When BiAgSrSe₃ in P2₁/m, no. 11 is calculated with r2SCAN + spin-orbit coupling, the valence-band spin splitting is 0.00 meV, the linear-in-k valence-band spin-splitting parameter is 0.00 eV Å, the SOC-induced conduction-band spin splitting is 0.00 meV and the conduction-band spin-splitting coefficient α is 0.00 eV Å.
When Rb2BaCr2O8 in R-3m is calculated with r2SCAN + spin-orbit coupling, the valence-band spin splitting is 0.00 meV, the linear-in-k valence-band spin-splitting parameter is 0.00 eV Å, the SOC-induced conduction-band spin splitting is 0.00 meV and the conduction-band spin-splitting coefficient α is 0.00 eV Å.
We ran r2SCAN + spin-orbit coupling on Nb₂KPS₁₀ in Pca2₁, no. 29 and found that its valence-band spin splitting is 0.00 meV and its SOC-induced conduction-band spin splitting is 2 meV.
We ran r2SCAN + spin-orbit coupling on Al₂S₂IBr in Cm, no. 8 and found that its valence-band spin splitting is 3 meV, its linear-in-k valence-band spin-splitting parameter is 0.11 eV Å and its SOC-induced conduction-band spin splitting is 1 meV.
When CaBi₆O₂₀P₄ in P-1, no. 2 is calculated with r2SCAN + spin-orbit coupling, the valence-band spin splitting is 0.00 meV, the linear-in-k valence-band spin-splitting parameter is 0.00 eV Å, the SOC-induced conduction-band spin splitting is 0.00 meV and the conduction-band spin-splitting coefficient α is 0.00 eV Å.
When Sn₂Cs₃Br₃Cl₄ in Immm, no. 71 is calculated with r2SCAN + spin-orbit coupling, the valence-band spin splitting is 0.00 meV, the linear-in-k valence-band spin-splitting parameter is 0.00 eV Å, the SOC-induced conduction-band spin splitting is 0.00 meV and the conduction-band spin-splitting coefficient α is 0.00 eV Å.
We ran r2SCAN + spin-orbit coupling on In₃SeF₇ in P3m1, no. 156 and found that its valence-band spin splitting is 0.00 meV, its SOC-induced conduction-band spin splitting is 0.00 meV and its conduction-band spin-splitting coefficient α is 0.11 eV Å.
When Mo₂CoCsO₈ in C2/m, no. 12 is calculated with r2SCAN + spin-orbit coupling, the valence-band spin splitting is 0.00 meV, the linear-in-k valence-band spin-splitting parameter is 0.00 eV Å, the SOC-induced conduction-band spin splitting is 0.00 meV and the conduction-band spin-splitting coefficient α is 0.00 eV Å.
We ran r2SCAN + spin-orbit coupling on MoLaO₅ in P2₁/c, no. 14 and found that its valence-band spin splitting is 0.00 meV, its linear-in-k valence-band spin-splitting parameter is 0.00 eV Å, its SOC-induced conduction-band spin splitting is 0.00 meV and its conduction-band spin-splitting coefficient α is 0.00 eV Å.
When Ba₄TlSbO₈ in Cmmm, no. 65 is calculated with r2SCAN + spin-orbit coupling, the valence-band spin splitting is 0.00 meV, the linear-in-k valence-band spin-splitting parameter is 0.00 eV Å, the SOC-induced conduction-band spin splitting is 0.00 meV and the conduction-band spin-splitting coefficient α is 0.00 eV Å.
When GaMg₃As₃ in Pnma, no. 62 is calculated with r2SCAN + spin-orbit coupling, the valence-band spin splitting is 0.00 meV, the linear-in-k valence-band spin-splitting parameter is 0.00 eV Å, the SOC-induced conduction-band spin splitting is 0.00 meV and the conduction-band spin-splitting coefficient α is 0.00 eV Å.
When Sr₄LiSi₄N₈F in P4nc, no. 104 is calculated with r2SCAN + spin-orbit coupling, the valence-band spin splitting is 0.00 meV and the SOC-induced conduction-band spin splitting is 0.00 meV.